Simulation summary

Within GGA-PBEsol, Mg3Cd3S4Se2 (space group No. 8) is found to have a hole effective mass (harmonic mean over directions) of 0.474 m0.
ordered Ge0.5Si0.5O2 (space group No. 9) (under biaxial strain of -1% in the (100) plane) was studied in r²SCAN (remark: doubtful), where its hole effective mass (harmonic mean over directions) equals 7.101 m0.
KNiPS4 (space group No. 136) was studied in TPSS (remark: doubtful), where its hole effective mass (harmonic mean over directions) equals 4.592 m0.
KLiTaNbO6 (space group R3) was studied in LDA, where its hole effective mass (harmonic mean over directions) equals 1.731 m0.
ordered LiTa0.5Nb0.5O3 (space group No. 148) (under biaxial strain of -1% in the (0001) plane) was studied in GGA-PBEsol, where its hole effective mass (harmonic mean over directions) equals 1.681 m0, its energy relative to the unstrained structure equals 1.959 meV atom⁻¹ and its mean in-plane stress σ_∥ (positive = tensile) equals -2.533 GPa.
Within vdW-DF-C09, CdZnH2F2 (space group Cmmm) (remark: doubtful) is found to have a hole effective mass (harmonic mean over directions) of 0.661 m0.
ordered InP0.8As0.2 (space group No. 160) (+2.25% [0001]/[1-100] shear strain) was studied in r²SCAN, where its hole effective mass (harmonic mean over directions) equals 0.150 m0, its energy relative to the unstrained structure equals 1.124 meV atom⁻¹ and its shear stress τ equals 0.623 GPa.
InGaAl4N6 (space group No. 156) (under biaxial strain of +2.4% in the (11-20) plane) was studied in GGA-PBEsol, where its hole effective mass (harmonic mean over directions) equals 0.684 m0, its energy relative to the unstrained structure equals 14.84 meV atom⁻¹ and its mean in-plane stress σ_∥ (positive = tensile) equals 8.703 GPa.
Within GGA-PBE, LiMnPO4 (space group No. 62) ((001) plane strained biaxially by +2.4%, remaining dimensions unchanged) is found to have a hole effective mass (harmonic mean over directions) of 3.146 m0, a largest on-site spin moment of 4.538 μ_B, an energy relative to the unstrained structure of 6.986 meV atom⁻¹ and a mean in-plane stress σ_∥ (positive = tensile) of 4.526 GPa. In the lab, unstrained LiMnPO4 (olivine, Pnma) shows an ordered moment of 5.2 μB (for Mn, neutron diffraction).
Pb3SnTe4 (space group No. 123) ((001) plane strained biaxially by +2.4%, remaining dimensions unchanged) was studied in GGA-PBE, where its hole effective mass (harmonic mean over directions) equals 0.112 m0 and its mean in-plane stress σ_∥ (positive = tensile) equals 2.329 GPa.
ZnCdSc4Se8 (space group C2) (on the lattice of ZnCdIn4Se8) was studied in GGA-PBE (remark: doubtful), where its hole effective mass (harmonic mean over directions) equals 2.707 m0.
Within GGA-PBE, Ga3Al2As4P (space group R3m) is found to have a hole effective mass (harmonic mean over directions) of 0.143 m0, a Voigt–Reuss–Hill shear modulus of 42.02 GPa, an aggregate Young's modulus Y (VRH) of 104.0 GPa, a C11 of 129.3 GPa and a C12 of 38.44 GPa.
Within PW91, Li2AgCl3 (space group Immm) (+2.4% biaxial strain in the (100) plane) (remark: doubtful) is found to have a hole effective mass (harmonic mean over directions) of 1.333 m0.
Within LAK, Mg2SnHfO6 (space group R3) is found to have a hole effective mass (harmonic mean over directions) of 1.931 m0.
alpha-Zn3P2 was studied in GGA-PBEsol (remark: doubtful: the gap is so narrow that the bands may be inverted), where its hole effective mass (harmonic mean over directions) equals 0.201 m0.
Within LDA, GaBP2 (space group No. 156) (remark: doubtful: the gap is so narrow that the bands may be inverted) is found to have a hole effective mass (harmonic mean over directions) of 0.322 m0.